TPSS run on hexagonal RhLi (P-6m2), neutral lithium self-interstitial (Li(i)), 36-atom cell, Li-rich (remark: doubtful: it includes the strain energy of another functional's geometry) finished: defect formation energy = 1.27 eV
PBE+D3(BJ) run on trigonal Ga6In6TeS2Se9 (P31m) finished: hole mass (harmonic mean over directions) = 0.186 m_e, energy of mixing from In2Ga2SSe3 and In2Ga2TeSe3 in the P3m1 structure = -4.200 meV/atom
vdW-DF2 run on trigonal NiPdCo(11-20) slab (P3m1), 7.8 Å film finished: computed band gap = 0.00 eV
mBJ run on trigonal ordered CdSe0.5Te0.5 (P3m1) finished: computed widest gap near the Fermi level = 1.328 eV, computed gap between filled and empty levels = 1.328 eV
DFT (PBE) run on Mg2CdZn3O6 (P31m) finished: shear modulus (Hill average) = 38.82 GPa, Young's modulus (Hill average) = 104.8 GPa, highest zone-centre vibration of the computed cell = 561.2 cm⁻¹, energy of mixing from CdZnO2 and MgZnO2 in the P3m1 structure = -10.22 meV/atom, Poisson's ratio (Hill average) = 0.350, longitudinal speed of sound in a polycrystal = 5.887 km/s
r²SCAN+rVV10 run on rhombohedral GST-124 (GeSb2Te4) (R3m) finished: computed smallest direct gap = 0.276 eV
DFT (PBEsol) run on rhombohedral Fe7NbTa5 (R3m) finished: computed band gap = 0.00 eV
PBE0@PBE run on rhombohedral Sr2OS(11-20) slab (R-3m), 5.9 Å film finished: computed band gap = 3.35 eV
MACE-MPA-0 (machine-learned potential) run on tetragonal carbon (C) (I41/amd), oxygen on a lattice site (OC), under -1% of biaxial strain in the (001) plane, 1 in 32 finished: substitution energy = 3.35 eV
DFT (PBE) run on cubic KSF(110) slab, 5.7 Å film finished: ionization potential = 8.20 eV
PBE+D3(BJ) run on monoclinic pentascandium octachloride (Sc5Cl8) (C2/m), atomically thin sheet, 1 layer (remark: doubtful) finished: density of states within about 0.2 eV of the Fermi level = 0.424 states/eV per atom
PBE+D3(BJ) run on monoclinic GeSi2N4(010) slab (P21/m), 4.4 Å film finished: electron affinity = 5.38 eV
DFT (PBEsol) run on monoclinic ordered TaMoAs0.5P1.5(010) slab (Cm), 5.0 Å film finished: computed band gap = 0.00 eV
PBEsol+U run on orthorhombic chromium(III) oxide chloride (CrOCl) (Pmmn), atomically thin sheet, 1 layer finished: net moment = 1.00 μB per atom
r2SCAN meta-GGA run on dibarium stannate (Ba2SnO4), (001) slab, about 13 Å thick finished: electron affinity = 0.72 eV
DFT (PBEsol) run on hexagonal ordered Si0.5Ge0.5 (P63mc), neutral lithium at an interstitial site (Li(i)), 32-atom cell finished: computed gap between filled and empty levels = 0.000 eV